Calculated properties

formula  symmetry  case  method  remark  electron effective mass [electron masses]
Cu$_{2}$TlAlS$_{4}$  I-4  -  DFT (r2SCAN)  -  0.12
FrKI2  R-3m  -  DFT-PBEsol  -  0.31
CdHgZn6Te8  Cm  -  DFT (r2SCAN)  -  0.10
ZnTe  R-3m  two-dimensional crystal, 1 layer thick  mTASK  -  0.12
Al$_{6}$N$_{4}$AsP  Cm  -  DFT (r2SCAN)  -  0.37
InGa$_{3}$Se$_{4}$  P2/m  two-dimensional crystal, 1 layer thick  PBEsol+D3(BJ)  -  0.15
InSb$_{5}$Se$_{4}$Te$_{5}$  Cm  two-dimensional crystal, 1 layer thick  DFT (LDA)  doubtful  0.14
Ge$_{3}$SeTe$_{2}$  P3m1  -  hybrid DFT (HSE06)  -  0.22
ZrSnGe2Si4O16  Cm  -  DFT-PBEsol  -  0.43
MoReS$_{4}$  Pm  two-dimensional crystal, 1 layer thick  r2SCAN+D3(BJ)-ATM  -  1.21
Ga6AlInAs7Sb  Cm  -  DFT (r2SCAN)  -  0.06
NaLiBe$_{2}$As$_{2}$  P-3m1  -  TASK  doubtful  0.67
Al$_{2}$SnI$_{2}$Br$_{4}$  P1  -  SOGGA11  -  1.76
BaSrB$_{2}$F$_{10}$  Imm2  -  hybrid DFT (HSE06)  -  0.55
BaCaAs$_{2}$  P-6m2  -  hybrid DFT (HSE06)  -  0.21
Sn2Ge3Se2Te3  R3m  -  DFT-PBEsol  doubtful: the gap is so narrow that the bands may be inverted  0.13
FrAgSnF$_{6}$  P312  -  SOGGA  -  0.61
Cs2K2ZnBiSb  R3m  -  DFT-PBEsol  -  0.22
PbAt$_{2}$  R-3m  two-dimensional crystal, 2 layers thick  DFT (LDA)  -  0.18
NiO$_{2}$  P6$_{3}$mc  two-dimensional crystal, 1 layer thick  r2SCAN+D3(BJ)  -  0.99
Cs$_{2}$Bi$_{2}$O$_{5}$  P1  -  PBEsol+D3(BJ)  -  1.53
SnSe  P2$_{1}$/m  two-dimensional crystal, 1 layer thick  EV93  doubtful: the cells may differ in a second way, such as a distortion that only some of them made, so their differences needn't come from the stated change  0.13
LaAlO3  Imma  -  DFT (r2SCAN)  -  0.62
Cs2AgAuF6  I4/mmm  -  hybrid DFT (HSE06)  -  1.75